La3CuHfS7 (P63), (11-21) surface | DFT-r2SCAN (remark: perhaps lowered by a distortion) | E_surf 0.59 J m⁻²
TcRhAlSi (Pmma) | DFT-r2SCAN | formation energy from the elements -0.76 eV/atom
NdNi2SnSb (P4/nmm) | DFT-r2SCAN | volume per atom 19.6 Å³/atom
CdBeO2 (Pna21) | DFT-HSE06 | calculated VBM–CBM gap 2.93 eV